CaBi(10-10) in No. 194, thickness t = 16.8 Å by r2SCAN+SOC (remark: doubtful: it includes the strain energy of another functional's geometry) → E_surf 0.6 J m⁻²
SrNbO3 in I4/mcm, (100) surface, 5.7 Å film by r2SCAN → E_surf 1.4 J m⁻²